Computed values

Mn4Al4SiGe3 (I4mm); DFT (PBEsol); V/N 14.2 Å³ per atom
Ta₂O₅ (C2/m), biaxially strained by +2% in the (100) plane, cell otherwise fixed; r2SCAN meta-GGA; mean nearest-neighbour distance 1.878 Å; minimum distance from Ta to its nearest neighbors 1.845 Å; largest Ta–ligand distance in the first coordination shell 2.092 Å
Nb₂GaAlO₈ (Cm); vdW-DF-cx+U (remark: doubtful); effective mass of electrons 1.43 m_e
In₂PSb (R3m); r²SCAN+SOC; V/N 30.3 Å³ per atom
AlGa₂Sb₃ (Cm); r²SCANh+SOC; V/N 28.8 Å³ per atom
SnCdNaTlS₄ (I4̄); DFT (PBEsol); static dielectric constant ε0 17.7
MgIn2ZrN4 (I-42m); r²SCAN+D3(BJ)-ATM; lowest ω_opt(Γ) (< 0 if imaginary) 134.0 cm-1; ε∞ (isotropic average) 6.081; directionally averaged long-wavelength refractive index 2.466; birefringence (ne − no) 0.033
Co₃Ge (I4/mmm); N12; D(E) averaged from about 0.2 eV below to about 0.2 eV above EF 1.346 states/eV per atom; average band velocity magnitude at EF 1.905 10⁵ m/s; degree of spin polarisation around EF -41.84 %; max. atomic spin moment ms 1.181 μB